Computed values

According to transition-state theory on r²SCAN+rVV10, the reaction O-H* + Ru(tmm)(CO)3 → O-Ru(CO)3(tmm·H)* (Ru(tmm)(CO)3 = tricarbonyl(trimethylenemethane)ruthenium) at a full inhibitor layer of butanoic acid (bound by nPrCOOH + OH* → C4H7O2* + H2O; 3.4 per nm²), less one molecule per cell, on OH-terminated amorphous SiO2 (4.1 OH nm⁻²) (1.45 nm² cell, gas at 10 Pa) (remark: not checked against measurements; an unconfirmed saddle; one patch of a glass that a learned potential made; the product can fall back, so it assumes a further step that takes 1 s; the slab has a lower form; with estimated vibrations) has a log10 of the net rate per site in s⁻¹, ignoring competing reactions (150 °C) of -7.2, a log10 of the net rate per site in s⁻¹, ignoring competing reactions (250 °C) of -8.2 and a log10 of the net rate per site in s⁻¹, ignoring competing reactions (350 °C) of -9.2.